Calculated properties

## HfRh4Zn2Al (space group P4/mmm), Pt substituting for Rh, 1 in 16
r2SCAN results
substitution energy: -0.21 eV

## CdAs2 (space group I4_122, no. 98), Bi dopant on an As site (BiAs), 1 out of 16
LDA results
remark: doubtful: it includes the strain energy of another functional's geometry
substitution energy: 0.43 eV

## Co4Hf3Ge2Si2 (space group C2/m, no. 12), vanadium dopant on a Hf site (6-fold site), 1 out of 9
r2SCAN results
substitution energy: 1.67 eV

## ordered Mg0.625Zn0.375 (space group C2/m, no. 12), Sn dopant on a Zn site (SnZn) (next to 8 Mg and 4 Zn), 1 out of 12
HSE06 results
remark: doubtful
substitution energy: 0.12 eV

## SnGe5 (space group Cm), As substituting for Sn, 1 in 6
r2SCAN+D3(BJ) results
remark: doubtful: it includes the strain energy of another functional's geometry
substitution energy: 0.40 eV

## alpha-PbO2-type MgF2, Ag dopant on a Mg site (AgMg), 1 out of 8
PBEsol results
substitution energy: 8.08 eV

## Al2ScCNO (space group R-3m, no. 166), Lu dopant on a Sc site (LuSc) (next to 6 C), 1 out of 6
HSE06 results
remark: doubtful: it includes the strain energy of another functional's geometry
substitution energy: 0.65 eV

## InPt6W (space group P4/mmm, no. 123), Sn dopant on an In site (SnIn), 1 out of 4
r2SCAN results
substitution energy: 0.73 eV

## GaTaOCl4, Br dopant on a Cl site (BrCl) in a sheet, 1 out of 16
HSE06 results
substitution energy: 0.39 eV

## AlB2-type ScB2 (space group P6/mmm, no. 191), F dopant on a B site (FB), 1 out of 16
PBEsol results
substitution energy: 0.22 eV

## cubic inverse perovskite Ca3GeO, As dopant on an O site (AsO), 1 out of 7
LDA results
remark: doubtful: it includes the strain energy of another functional's geometry
substitution energy: 7.73 eV

## calcium titanate-type Al2MgO4, Bi dopant on a Mg site (BiMg), 1 out of 10
HSE06 results
remark: doubtful: it includes the strain energy of another functional's geometry
substitution energy: 10.33 eV

## V2AlC MAX phase (space group P63/mmc), S substituting for C, 1 in 8
r2SCAN results
substitution energy: 1.60 eV

## CdZn3Se4 (space group Cm, no. 8), boron atom occupying a zinc lattice site (site 1 of 3), site fraction 1/12
LDA results
remark: doubtful: it includes the strain energy of another functional's geometry
substitution energy: 3.01 eV

## TaTe2, Nb dopant on a Ta site (NbTa) in a sheet, 1 out of 12
PET-OMat-S (machine-learned potential) results
substitution energy: -0.30 eV

## Ga3Zr5 (space group P6_3/mcm, no. 193), vanadium dopant on a Zr site (8-fold site), 1 out of 20
SevenNet-0 (machine-learned potential) results
substitution energy: 0.69 eV